Computed values

vitreous ZnSnO3, reaction Sn-O + H2O → Sn-OH + H-O of one molecule with one Sn-O bond, at one 2.02 Å bond picked for a low transition state, with the attacked Sn bonded to 5 O, and the leaving O to 1 Zn and 2 Sn at angles of 117° and 141° to the bond, with the molecule beside it, before it reacts | r2SCAN+rVV10 (remark: a learned potential made the glass; other bonds change too) | r(Sn_attacked–O_leaving) 2.08 Å | distance between the attacked Sn and the O of the molecule 2.93 Å | distance between the O of the molecule and the transferred H 0.98 Å | distance between the leaving O and the transferred H 2.29 Å